DFT results

HSE06 run on (101̄0) Al₃La₃RhSn₂ surface (space group P6̄2m, No. 189), 19.3 Å slab finished: mean density of states in a window of roughly ±0.2 eV centred on E_F = 0.365 states/eV per atom
vdW-DF run on Cd₅PbSe₂Sn₄Te₈ (space group Amm2, No. 38) (remark: doubtful: it includes the strain energy of another functional's geometry) finished: E_f = -0.3 eV/atom
r2SCAN run on Cl₆LaRb₃ (space group C2/m, No. 12) finished: cell volume per atom = 37 Å3/atom
r2SCAN run on Mo₁₄TaZr (space group Cmmm, No. 65), Heᵢ⁰, 32-atom host supercell, chemical potentials taken from the elemental phases finished: formation energy = 4.7 eV
SevenNet-0+D3(BJ) (machine-learned potential) run on Sr2TiPtO6 (space group I4/m) (remark: without LO-TO splitting) finished: highest phonon wavenumber at q = 0 (without LO–TO splitting) = 824 cm^-1
r2SCAN run on (110) CuInMgPt surface (space group F4̄3m, No. 216), 6.7 Å slab finished: γ_surf = 1.1 J/m²
r2SCAN run on Co₂Ni₂RuSi₁₀ (space group I4/mmm, No. 139), Sn_Si (next to 2 Co, 2 Ni and 6 Si), doped with 5% tin (remark: doubtful: the cells may differ in a second way, such as a distortion that only some of them made, so their differences needn't come from the stated change) finished: mean density of states in a window of roughly ±0.4 eV centred on E_F = 0.280 states/eV per atom
HISS run on (110) ordered Rb₀.₂K₀.₈F surface (space group C2/m, No. 12), 10.8 Å slab (remark: doubtful: it includes the strain energy of another functional's geometry) finished: γ_surf = 0.5 J/m²
DD-r2SCANH run on AgFr₃K₂Sb₂ (space group R3̄m, No. 166), Sn_Sb, 1 out of 8 finished: net μ_spin per cell = 1 Bohr magnetons, largest local magnetic moment (spin contribution) = 0.255 Bohr magnetons
r2SCAN run on ordered Sr₀.₅Ca₁.₅IrRh₃ (space group R3m, No. 160) finished: E_f = -0.4 eV/atom
HSE06 run on A15 GeMo₃ (space group Pm3̄n, No. 223), Pt_Mo, 1 out of 24 finished: ΔE_sub = 1.3 eV
PET-MAD-S 1.6 (machine-learned potential) run on PtPdSi2 (space group P21/m), (010) surface, 3.6 Å film finished: γ_surf = 1.3 J/m²
PBEsol run on MgZn3SSe3 (space group Cm), Sb substituting for Mg, 1 in 4 (remark: doubtful) finished: net μ_spin per cell = 0.152 Bohr magnetons, largest local magnetic moment (spin contribution) = 0.046 Bohr magnetons
DSH run on LiO₆ScTi₂ (space group R3, No. 146), Li_Sc⁰, 40-atom host supercell finished: computed largest energy gap near the Fermi level = 2.942 eV, computed occupied-unoccupied gap = 1.890 eV, net μ_spin per cell = 2 Bohr magnetons, largest local magnetic moment (spin contribution) = 0.624 Bohr magnetons
LDA run on YTi2S4I (space group P4/mmm), (101) surface, 8.3 Å film (remark: doubtful: it includes the strain energy of another functional's geometry) finished: γ_surf = 0.2 J/m²
PBEsol run on Pt4Ag (space group R-3m), (10-11) surface, 7.2 Å film finished: mean density of states in a window of roughly ±0.2 eV centred on E_F = 1.329 states/eV per atom
HSE06 run on ordered In₀.₂Ga₀.₄Al₀.₄P (space group I4̄m2, No. 119), v_P⁰ (next to 2 Al and 2 Ga), 30-atom host supercell finished: computed largest energy gap near the Fermi level = 1.034 eV, computed occupied-unoccupied gap = 0.000 eV
LDA run on (111) In₂La₆N surface (space group Fm3̄m, No. 225), 5.8 Å slab finished: mean density of states in a window of roughly ±0.2 eV centred on E_F = 1.485 states/eV per atom
r2SCAN run on ordered In₀.₈Al₀.₂N (space group Cm, No. 8) finished: E_f = -0.4 eV/atom
HSE06 run on Mg₂O₇SrTi₂ (space group Cm, No. 8) finished: average nearest-neighbor distance for strontium atoms = 2.504 angstrom
HSE12 run on (100) InN₆Sc₂Y₃ surface (space group C2/m, No. 12), 5.0 Å slab (remark: doubtful: it includes the strain energy of another functional's geometry) finished: γ_surf = 3.0 J/m²
HSE03 run on ordered MgNi₅As₀.₅P₁.₅ (space group C2, No. 5) (remark: doubtful: it includes the strain energy of another functional's geometry) finished: mixing energy relative to MgNi₅P₂ and MgNi₅As₂ in the Immm structure = 3.284 meV/atom
mBEEF run on Cr3Si-type AlMo₃, In_Al, 1 out of 8 finished: mean density of states in a window of roughly ±0.4 eV centred on E_F = 0.450 states/eV per atom
r2SCAN run on AgNi₂Sn₄ (space group C2/m, No. 12) finished: mean density of states in a window of roughly ±0.4 eV centred on E_F = 0.359 states/eV per atom